Q: What does r2SCAN+rVV10 give for YBr3 [R-3]?
A: The net magnetization is 0.00 μB per atom.

Q: What does r2SCAN+rVV10 give for RuAgF7 [P21]?
A: The net magnetization is 0.00 μB per atom.

Q: What does DFT (r2SCAN) give for BeRh3Nb [Pm-3m]?
A: The net magnetization is 0.00 μB per atom.

Q: What does DFT (PBE) give for PaSr2P2 [R-3m]?
A: The net magnetization is 0.00 μB per atom.

Q: What does r2SCAN+U give for CrO [C2/m]?
A: The net magnetization is 0.00 μB per atom.

Task: estimate the DFT (r2SCAN) result for ordered CaSe0.25S0.75 [Cmmm].
Answer: net magnetization 0.00 μB per atom

Task: estimate the r2SCAN+U result for NiCuRb2F6 [P4/mbm].
Answer: net magnetization 0.00 μB per atom

Task: estimate the r2SCAN+rVV10 result for Pd3K2O4 [Fddd].
Answer: net magnetization 0.00 μB per atom

Task: estimate the DFT (r2SCAN) result for VIrSi [Pnma].
Answer: net magnetization 0.00 μB per atom

Task: estimate the r2SCAN+D4 result for C5H2N3Cl [Cm].
Answer: net magnetization 0.00 μB per atom

Task: estimate the r2SCAN+U+rVV10 result for CrSrTeO6 [C2/c].
Answer: net magnetization 0.00 μB per atom

Task: estimate the r2SCAN+rVV10 result for RbTaCl6 [C2/c].
Answer: net magnetization 0.00 μB per atom

Q: What does hybrid DFT (HSE06) give for CoCa2O4 [Pnma]?
A: The net magnetization is 0.00 μB per atom.

Q: What does DFT (r2SCAN) give for Li7Pt2As3 [P3m1]?
A: The net magnetization is 0.00 μB per atom.

Q: What does DFT (r2SCAN) give for GdIr3B2 [P6/mmm] (remark: the magnetic order is undecided)?
A: The net magnetization is 0.00 μB per atom.

Task: estimate the DFT (r2SCAN) result for Cu2LaGe2 [I4/mmm].
Answer: net magnetization 0.00 μB per atom